{"compound": "Pd2AuLa", "space_group": "R3m, #160", "method": "OFR2", "N(E) within ~0.2 eV of E_F [states/eV per atom]": 0.529, "average electron speed at the Fermi level [10⁵ m/s]": 4.494}
{"compound": "SrBaH3Br", "space_group": "C2/m, #12", "method": "optPBE-vdW", "remark": "doubtful", "conduction-band effective mass [m0]": 0.57}
{"compound": "V3Nb3Hf2S12", "space_group": "P1, #1", "method": "LAK", "remark": "doubtful: it includes the strain energy of another functional's geometry", "formation energy from the elements [eV/atom]": -1.22}
{"compound": "Al3NP2", "space_group": "P63mc, #186", "system": "under an applied pressure of 7.5 GPa", "method": "HSE", "change in cell volume [%]": -6.062}
{"compound": "AuPtZn2Ba", "space_group": "I4mm, #107", "method": "r²SCAN", "ρ [g cm⁻³]": 10.03, "mean nearest-neighbour distance [angstrom]": 2.750, "a-axis length [angstrom]": 4.412, "length of lattice vector c [angstrom]": 11.23, "average distance from the Zn site to its 8 nearest neighbors [angstrom]": 2.867}
{"compound": "SnGe3Te4", "space_group": "Pm-3m, #221", "method": "MACE-MPA-0 (machine-learned potential)", "maximum phonon frequency at Γ (simulation cell) [cm-1]": 116.5}
{"compound": "Pt9Mn2Hf", "space_group": "P-3m1, #164", "method": "optB88-vdW", "remark": "doubtful: it includes the strain energy of another functional's geometry", "formation energy from the elements [eV/atom]": -0.57}
{"compound": "AgPt2Ir", "space_group": "Pmmm, #47", "method": "GGA-PBEsol", "formation energy from the elements [eV/atom]": 0.14}
{"compound": "LiNaK2SSe", "space_group": "Pmm2, #25", "system": "(100) in-plane biaxial strain of -0.5%", "method": "v2-sregTM", "computed band gap [eV]": 2.71}
{"compound": "In2Au5Ag", "space_group": "I4/mmm, #139", "method": "GGA-PBEsol", "atomic volume [Å³/atom]": 17.9}
{"compound": "AgAu", "space_group": "P-3m1, #164", "method": "r²SCAN+SOC", "atomic volume [Å³/atom]": 17.3}
{"compound": "PtZrBa", "space_group": "P4/nmm, #129", "method": "r²SCAN", "ρ × λ parallel to the c axis [10⁻¹⁶ Ω m²]": 24.89}
{"compound": "V2HfSSe5", "space_group": "P3m1, #156", "method": "rVV10", "computed band gap [eV]": 0.00}
{"compound": "WYN3", "space_group": "Pm, #6", "system": "(001) biaxial strain, ε_∥ = +2.4%, ε_⊥ = 0", "method": "r²SCAN", "mean nearest-neighbour distance [angstrom]": 1.960, "shortest bond length from Y to its first coordination sphere [angstrom]": 2.304, "longest Y bond length in the first coordination shell [angstrom]": 2.412}
{"compound": "RbBr2", "space_group": "I4/mmm", "method": "HSE", "atomic volume [Å³/atom]": 44.1}
{"compound": "molybdenum (Mo)", "space_group": "Im-3m, #229", "system": "(111) in-plane biaxial strain of +0.8%", "method": "GGA-PBEsol", "basal-plane ρλ [10⁻¹⁶ Ω m²]": 5.928, "ρ × λ parallel to the c axis [10⁻¹⁶ Ω m²]": 5.953, "strain energy per atom [meV per atom]": 2.852, "average in-plane stress (tensile positive) [GPa]": 3.549}